DFT results

When Mg2 S3 Te2 Zn3 (R3m) is calculated with CAM-B3LYP (remark: doubtful: the k-mesh, or the interpolation on it, may be too coarse), the calculated E_gap is 5.0 eV.
We ran r2SCAN+D3(BJ) on VSn2S3Se3 (R3) (+2.4% biaxial strain in the (0001) plane) and found that its calculated E_gap is 0.0 eV.